Simulation summary

- MgAl<sub>4</sub> [P-1, #2], Pb incorporated on the Mg sublattice, 1 in 7: GGA-PBEsol lattice parameter a 2.904 angstrom, lattice constant b 5.057 angstrom, unit-cell parameter c 6.530 angstrom, average distance from the impurity site to the 12 nearest atoms 3.024 angstrom, volumetric strain based on volume per atom 1.639 %
- TaMoS2Se2 [P-6m2]: r²SCAN+D3(BJ) lattice parameter a 3.312 angstrom, unit-cell parameter c 12.57 angstrom
- CoNi<sub>3</sub>Si<sub>8</sub> [Pm-3m, #221], Ag incorporated on the Ni sublattice, 1 in 6: GGA-PBEsol lattice parameter a 5.434 angstrom, average distance from the impurity site to the 8 nearest atoms 2.485 angstrom, volumetric strain based on volume per atom 4.561 %
- W<sub>2</sub>S<sub>3</sub>Se [Pmn2<sub>1</sub>, #31]: PBE+D3(BJ) lattice parameter a 3.185 angstrom, lattice constant b 12.35 angstrom, unit-cell parameter c 5.509 angstrom
- W<sub>3</sub>Mo<sub>5</sub>N<sub>8</sub> [P3m1, #156], O incorporated on the N sublattice (site 5 of 8), 12.5% O: r²SCAN lattice parameter a 2.838 angstrom, unit-cell parameter c 23.33 angstrom, average distance from the impurity site to the 6 nearest atoms 2.296 angstrom, volumetric strain based on volume per atom 0.745 %
- In<sub>4</sub>Te<sub>2</sub>SeS [P3m1, #156]: PBE+D3(BJ) lattice parameter a 4.140 angstrom, unit-cell parameter c 16.74 angstrom
- diamond-cubic Ge [Fd-3m], Sb substituting for Ge, 1 in 32: GGA-PBEsol lattice parameter a 5.729 angstrom, average distance from the impurity site to the 4 nearest atoms 2.650 angstrom, volumetric strain based on volume per atom 2.210 %
- wilkmanite (Ni3Se4) [C2/m], Br substituting for Se (4-fold site), 1 in 16: r²SCAN lattice parameter a 12.18 angstrom, lattice constant b 3.616 angstrom, unit-cell parameter c 6.164 angstrom, average distance from the impurity site to the 4 nearest atoms 2.582 angstrom, volumetric strain based on volume per atom 1.194 %
- GeSi2N4 [P21/m], O substituting for N (site 3 of 4), 1 in 16: GGA-PBEsol lattice parameter a 7.832 angstrom, lattice constant b 2.959 angstrom, unit-cell parameter c 7.829 angstrom, average distance from the impurity site to the 3 nearest atoms 1.884 angstrom, volumetric strain based on volume per atom 2.035 %
- Cu<sub>8</sub>SbAs<sub>3</sub> [Amm2, #38], P incorporated on the As sublattice (site 1 of 2), 1 in 6: GGA-PBE lattice parameter a 3.851 angstrom, lattice constant b 7.744 angstrom, unit-cell parameter c 11.99 angstrom, average distance from the impurity site to the 9 nearest atoms 2.556 angstrom, volumetric strain based on volume per atom -0.864 %
- LiCrO<sub>2</sub> (lithium chromium oxide) [C2/m, #12], N incorporated on the O sublattice, 1 in 16: GGA-PBE lattice parameter a 4.947 angstrom, lattice constant b 2.936 angstrom, unit-cell parameter c 5.131 angstrom, average distance from the impurity site to the 6 nearest atoms 2.051 angstrom, volumetric strain based on volume per atom -0.054 %
- Li<sub>2</sub>NbBiO<sub>6</sub> [R-3, #148]: GGA-PBEsol lattice parameter a 5.208 angstrom, unit-cell parameter c 14.33 angstrom, density ρ 6.092 g/cm^3, average nearest-neighbor distance 1.967 angstrom, minimum atomic pair distance r<sub>min</sub> 1.947 angstrom
- SnMoSe4 [P-6m2], Sb substituting for Sn, 1 in 4: rev-vdW-DF2 lattice parameter a 3.477 angstrom, unit-cell parameter c 13.22 angstrom, average distance from the impurity site to the 6 nearest atoms 2.787 angstrom, volumetric strain based on volume per atom 0.636 %
- MgCd<sub>2</sub>ZnSe<sub>4</sub> [I-4, #82], Na incorporated on the Mg sublattice, 1 in 4: GGA-PBE lattice parameter a 6.018 angstrom, unit-cell parameter c 12.25 angstrom, average distance from the impurity site to the 4 nearest atoms 2.780 angstrom, volumetric strain based on volume per atom 1.196 %
- WMoTe<sub>4</sub> [Cm, #8], vanadium incorporated on the W sublattice, 1 in 6: rVV10 lattice parameter a 14.14 angstrom, lattice constant b 3.623 angstrom, unit-cell parameter c 6.276 angstrom, average distance from the impurity site to the 6 nearest atoms 2.724 angstrom, volumetric strain based on volume per atom -0.792 %
- HfZrS<sub>4</sub>, free-standing 2D crystal: GGA-PBEsol lattice parameter a 3.613 angstrom, lattice constant b 6.254 angstrom, thickness between the outermost atoms 2.900 angstrom